Computed values

r2SCAN predicts that Hf5Ga4 in No. 62 has a formation energy of -0.52 eV/atom. r2SCAN predicts that Ge5Te6 in No. 12 has a formation energy of 0.01 eV/atom. HSE06 gives AuIn3O6 in No. 2 a formation energy of -1.17 eV/atom. r2SCAN predicts that CaAl2O4 in No. 173 has a formation energy of -3.31 eV/atom. In the lab, CaAl2O4 (orthorhombic) shows a formation enthalpy of -2326 kJ/mol.